{"formula": "β-Si3N4", "sg": "P63/m", "case": "C on Si's site, in its lowest form at each charge", "xc": "DFT-r2SCAN", "remark": "not checked against measurements", "charge-state -2 relaxation volume, Fermi level pinned to the valence band edge [Å³]": -1.4, "relaxation volume at charge -2, Fermi level at the bottom of the conduction band [Å³]": -6.1, "linear strain dependence of the formation energy under in-plane biaxial tension on (001), defect charge -2, Fermi level pinned at the valence band edge [meV/%]": 96, "rate of change of the formation energy with uniaxial-stress tensile strain along [100], q = -2, Fermi energy at the valence band edge, lowest value over orientations [meV/%]": 2, "maximum strain derivative of the defect formation energy over orientations, uniaxial tension along [100], charge state -2, Fermi level at the VBM [meV/%]": 70}
{"formula": "H-terminated Si(110) except at the reaction site", "case": "reaction SnH3* → SnH* + H2(g) (elimination from an adsorbed fragment; the group's H leaves with one of its own H atoms) at two bonded surface atoms (Ge-SnH3 and Ge-H), 1.25 nm² cell", "xc": "RPBE//r²SCAN+rVV10", "remark": "not checked against measurements; a higher saddle may lie on the way; the surface rearranged as it relaxed", "reaction barrier [eV]": 1.25, "reverse activation energy from the adsorbed products [eV]": 0.96}
{"formula": "surface reaction HCl* + O* → OH* + Cl* on the Al-terminated RuAl(100) surface", "xc": "r²SCAN+rVV10//rev-vdW-DF2", "remark": "the same calculation in rev-vdW-DF2 missed its lab check", "energy barrier measured from the isolated adsorbed reactants [eV]": 0.10}
{"formula": "Al(CH3CH(CH2)CH3)3 adsorbed on Al/Ni-terminated NiAl(110)", "xc": "optB88-vdW//rev-vdW-DF2", "remark": "the same calculation in rev-vdW-DF2 missed its lab check; some starts fell apart, so it may be short-lived", "energy of adsorption (negative = exothermic) [eV]": -1.36, "formation energy with Al(s), CH4(g) and H2(g) as reference states [eV]": 6.21}
{"formula": "ALD surface step CH3CH2OH* + F* → CH3CH2O* + HF* on Mo(110) with 10.7 nm⁻² of preadsorbed F", "case": "1.12 nm² cell", "xc": "rev-vdW-DF2", "remark": "this method missed its lab check on clean surfaces' barriers; the layer rearranges into a higher form than its reference, and a lower one may exist; the layer has a lower arrangement that the search missed", "energy barrier measured from the isolated adsorbed reactants [eV]": 0.89}
{"formula": "Nb", "sg": "Im-3m", "case": "off-center Cl on Nb's site", "xc": "r²SCAN + defect scattering theory", "residual resistivity increase per at.% of defects, dilute limit [μΩ cm per at.%]": 6.03}
{"formula": "P42/nmc ZrO2 with 6.25 cation% Ce layered plane by plane into adjacent cation planes normal to the polar phase's b-axis", "case": "stress-free, Zr30Ce2O64 cell", "xc": "DFT-r2SCAN", "remark": "not checked against measurements", "direction-averaged optical permittivity": 5.20}
{"formula": "the gas-phase dissociation Ga(SiMe3)Cl2⁺ → Ga(SiMe3)Cl + Cl⁺", "xc": "ωB97M-V//ωB97X-D3(BJ)", "remark": "not checked against measurements", "reaction energy for dissociation at 0 K [eV]": 8.51}
{"formula": "germanium", "sg": "Fd-3m", "case": "copper interstitial at the 90° Shockley partial, Burgers vector 1/6⟨112⟩, line along ⟨110⟩, glide plane (111), core structure: glide set, with the double-period reconstruction, one defect per 16.1 Å of line", "xc": "DFT-r2SCAN", "remark": "this method missed its lab check in Si", "dislocation binding energy for a Fermi level 0.02 eV above the valence band maximum, positive if attractive [eV]": 0.46, "dislocation binding energy for a Fermi level 0.24 eV above the valence band maximum, positive if attractive [eV]": 0.63}
{"formula": "InGaZnO4 in the amorphous phase", "case": "In atom (bonded to 6 O; 3.62 Å from the defect) at interstitial H (charge -1; as a hydroxyl; nearest metals Ga at 2.3 Å, Ga at 2.4 Å, Ga at 2.7 Å, Zn at 2.7 Å and Zn at 2.7 Å)", "xc": "LAK on r²SCAN geometries", "remark": "such values missed their lab check, which had only other elements; a learned potential made the glass; the structure isn't a minimum in HSE06; it may ionize in a larger cell; metals trap two of the electrons, and in HSE06 such forms are almost never as stable as charge +1; includes a lasting rearrangement of the glass", "¹¹⁵In quadrupole coupling C_Q (eQV_zz/h) [MHz]": -183}
{"formula": "RuAl2", "sg": "I4/mmm", "case": "r2SCAN structure", "xc": "PBEsol + Boltzmann transport with a constant mean free path", "remark": "the same calculation in r2SCAN missed its lab check; its Fermi surface is small, so slight doping could change this greatly; it has a gap, or nearly one, in some functional, so may be no metal", "initial slope dρ_H/dB of the ordinary Hall resistivity for B ∥ a at 295 K (negative if electron-like) [×10⁻¹⁰ m³/C]": 52.0, "low-field ordinary Hall coefficient RH at 295 K for B ∥ c [×10⁻¹⁰ m³/C]": -11.9, "ordinary ⟨RH⟩ (295 K, B → 0, orientation average) [×10⁻¹⁰ m³/C]": 30.7}
{"formula": "α-quartz SiO2", "sg": "P3221", "case": "vanadium (V, which isn't a vacancy) on Si's site, charge -1, spin 1, about C2 symmetry, nucleus: O with 1 Si at 1.58 Å and 1 V at 1.86 Å, 1.86 Å from the atom with the most spin, mean of 4 alike", "xc": "DFT-HSE06", "¹⁷O principal hyperfine coupling constant (smallest in magnitude) [MHz]": 2.09, "principal component of A(¹⁷O) with the second-largest magnitude [MHz]": 3.12, "oxygen-17 hyperfine interaction tensor eigenvalue farthest from zero [MHz]": 6.52, "core correction A1c to the ¹⁷O Fermi-contact hyperfine coupling [MHz]": 1.31}
{"formula": "MoO2Cl2(ads) on surface-fluorinated wurtzite-structure ZnO(10-10) with 11.9 F per 100 Å²", "case": "coverage 0.75 per nm², intact", "xc": "r²SCAN+rVV10", "remark": "partly dissociated, with a bond stretched by over 18%; the surface is metastable, as it has a lower form; at best metastable, as a reacted form is lower in r2SCAN+rVV10; a bond of the surface opens", "Bader charge on the adsorbate (net, positive for electron loss) [e]": -0.20, "adsorption-induced vacuum level shift [eV]": -0.15}
{"formula": "polar Pca2₁ orthorhombic ZrO2", "case": "(001) film at 0% biaxial strain, uniform polarization reversal through the tetragonal structure", "xc": "r²SCAN+rVV10", "mean anion–cation relative displacement [Å]": 0.576, "average dynamical charge per anion along the switching path [e]": -1.97}
{"formula": "the reaction Ru(Me-amd)2(CO)2(g) → Ru(s) + 1/2 C2H4(g) + 4 HCN(g) + 2 CO(g) + 3 CH4(g)", "case": "Me-amd: N,N'-dimethylacetamidinate", "xc": "r²SCAN+rVV10//rev-vdW-DF2", "remark": "this method missed its lab check, putting depositions too far uphill", "reaction energy (electronic) [eV]": 6.87, "reaction Gibbs energy at 200 °C with all gaseous species at partial pressures of 1 bar [eV]": 0.18, "reaction Gibbs energy at 300 °C with all gaseous species at partial pressures of 1 bar [eV]": -1.05, "reaction Gibbs energy at 400 °C with all gaseous species at partial pressures of 1 bar [eV]": -2.27}
{"formula": "F/Si(100)-(2×1) (two F per dimer, one on each atom)", "case": "one impact of a neutral 25 eV Ar atom, incident along the normal, aimed at a point 0.1 Å from the middle of the widest gap between the top atoms, on a line that passes 1.89 Å from Si 1.2 Å below the top and 0.15 Å from Si 2.5 Å below the top, slab at 0 K, at the moment of the greatest force on the projectile", "xc": "r²SCAN molecular dynamics", "remark": "the slab is thin for this impact; one trajectory, not a mean", "depth of the incident particle beneath the highest host atom (negative when above) [Å]": 1.12}
{"formula": "gaseous WHI(CO)5", "xc": "ωB97X-D3(BJ)", "dipole moment [D]": 2.46}
{"formula": "hydroxyl-terminated α-Al2O3(0001), 15.3 bridging OH per nm²", "case": "reaction O-H* + SiH3(NiPr2) → O-SiH3* + HNiPr2 (first ligand exchange), 1.37 nm² cell", "xc": "RPBE//r²SCAN+rVV10", "remark": "r2SCAN+rVV10 missed its lab check on barriers", "forward reaction barrier from the adsorbed state [eV]": 1.31, "TS energy vs. separated reactants [eV]": 1.82, "reverse activation energy from the adsorbed products [eV]": 1.68, "maximum uphill energy along the full pathway through desorption, from any state to any later one [eV]": 1.82}
{"formula": "electron-impact cracking of FeI(CO)4 gas to Fe(CO)4⁺ + I + 2e⁻", "xc": "B2GP-PLYP-D3(BJ)//ωB97X-D3(BJ)", "remark": "not checked against measurements; a ground state's spin is unsure", "thermochemical reaction threshold ΔE(0 K) [eV]": 9.92}
{"formula": "reaction MoH2(cyclo[CCHCHCHCH])(Cp)* → MoH2(Cp)* + cyclo[CCHCHCHCH]* on Si-terminated tetragonal MoSi2(112)", "xc": "RPBE//rev-vdW-DF2", "remark": "this method puts whole depositions too far uphill", "ΔrE for separately adsorbed species [eV]": -0.43}
{"formula": "clean c-TaN(100) with a distorted structure", "case": "N atom (bonded to H and 2 Si, and to Ta of the surface) of intact adsorbed SiMe3(NHSiMe3), coverage 0.65 per nm²", "xc": "r²SCAN on r²SCAN+rVV10 geometries", "remark": "the thin slab distorts; the surface is metastable, as it has a lower form; at best metastable, as a reacted form is lower", "ground-state QTAIM charge of N [e]": -1.94}
{"formula": "CH2CCCCH2 adsorbed on Ru/Si-terminated CsCl-type RuSi(110)", "xc": "rev-vdW-DF2", "adsorption-induced change in zero-point energy [eV]": 0.08, "Bader charge on the adsorbate (net) [e]": -1.56, "work function shift on adsorption at 1 adsorbate per 0.97 nm² [eV]": -0.53, "highest harmonic vibrational frequency of the adsorbate [cm-1]": 3092}
{"formula": "AlCl3 on hydroxylated monoclinic HfO2(-111) with 2.3 terminal and 2.3 bridging OH per nm²", "case": "coverage 0.76 per nm², intact", "xc": "HSE06-D3//r²SCAN+rVV10", "remark": "not checked against measurements", "adsorption energy referenced to half a gas-phase Al2Cl6 molecule [eV]": -2.95}
{"formula": "arsenic(III) selenide", "sg": "C2/m", "case": "tungsten interstitial defect (W_{i})", "xc": "DFT-HSE06", "remark": "a lower state may be missing; spin-orbit coupling matters here, and is left out; less sure for a partly filled d or f shell; a charge may not be stable; this method missed its lab check", "(0/−2) charge transition level above the VBM [eV]": 0.98, "(0/−2) charge transition level below the CBM [eV]": 0.04}
{"formula": "tungsten-doped, titanium-deficient rutile TiO2 (2 W_Ti and 1 Ti vacancy per 8-formula-unit supercell)", "case": "lowest arrangement found, stress-free, space group C2/m, the ideal rutile cell's axes a ≤ b, single domain at 0 K and fixed strain", "xc": "DFT (LDA)", "remark": "the same calculation in r2SCAN+rVV10 missed its lab check; undoped rutile TiO2 comes out much too soft", "avg. static dielectric constant κ": 76.6, "εs along a": 93.0, "total (electronic + ionic) dielectric constant along b": 93.0, "c-axis static dielectric constant": 43.9}
{"formula": "Ru segregated to the coincidence interface between Cu(111) and N-terminated wurtzite AlN(000-1)", "case": "substituting on the most compressed Cu site, one solute atom per 0.72 nm², matched at 13:9 surface cells, rotated by 13.9°, AlN strained by -2.2% and -2.2%", "xc": "DFT-r2SCAN", "remark": "not checked against measurements; an idealized interface, with no sites tried inside the AlN", "segregation energy relative to a substitutional site in bulk Cu (negative = favorable segregation) [eV]": -0.26}
{"formula": "gaseous OsCl", "case": "name: osmium monochloride", "xc": "binary-encounter-Bethe (BEB) theory on Hartree-Fock orbitals with an ωB97M-V threshold", "remark": "not checked against measurements; its ionization threshold is unsure; Hartree-Fock's electronic state may differ from DFT's", "electron-impact total ionization cross section (TICS) at 70 eV [Å²]": 9.00, "electron-impact total ionization cross section (TICS) at 100 eV [Å²]": 8.63, "electron-impact total ionization cross section (TICS) at 200 eV [Å²]": 6.76, "electron-impact total ionization cross section (TICS) at 500 eV [Å²]": 3.95, "electron-impact total ionization cross section (TICS) at 1000 eV [Å²]": 2.39}
{"formula": "adsorbate-free Rh (111) facet", "case": "O atom (in CO; bonded to C) of reacted COS (split into CO (on Rh) and S (on Rh)), coverage 1.01 per nm²", "xc": "PBEsol ΔSCF on r²SCAN+rVV10 geometries", "remark": "its lab check passed, but had no case like this; other products may be lower", "EB(O 1s) (EF = 0, calibrated to one experimental line) [eV]": 530.42}
{"formula": "reaction Ti(C6H6)2(g) + 3/2 [AlCl3]2(g) + 9/2 H2(g) → Al3Ti(s) + 2 C6H6(g) + 9 HCl(g)", "xc": "RPBE//rev-vdW-DF2", "remark": "this method missed its lab check, putting depositions too far uphill", "reaction energy (electronic) [eV]": 8.03, "reaction Gibbs energy at 200 °C with all gaseous species at partial pressures of 1 bar [eV]": 5.25, "reaction Gibbs energy at 300 °C with all gaseous species at partial pressures of 1 bar [eV]": 4.68, "reaction Gibbs energy at 400 °C with all gaseous species at partial pressures of 1 bar [eV]": 4.11}
{"formula": "NH(a) → H(a) + N(a) dissociation step on the Al-terminated (001) facet of θ-CuAl2", "xc": "harmonic transition-state theory on rev-vdW-DF2", "remark": "this method missed its lab check on barriers", "log10 of the forward rate constant in s⁻¹ at 200 °C": -3.9, "log10 of the forward rate constant in s⁻¹ at 300 °C": -0.9, "log10 of the forward rate constant in s⁻¹ at 400 °C": 1.3, "base-10 logarithm of the per-site reverse rate constant in s⁻¹ at 300 °C and unit coverages": 3.0}
{"formula": "lead sulphide", "sg": "Fm-3m", "case": "cation-plane coherent twin interface on (111), repeated every 31 Å", "xc": "DFT-r2SCAN", "remark": "not checked against measurements", "calculated band gap of the unfaulted crystal [eV]": 0.694}
{"formula": "gas-phase H⁺ formation via e⁻ + SiH → Si + H⁺ + 2e⁻", "xc": "r²SCAN-D4//ωB97X-D3(BJ)", "remark": "not checked against measurements", "thermochemical reaction threshold ΔE(0 K) [eV]": 16.61}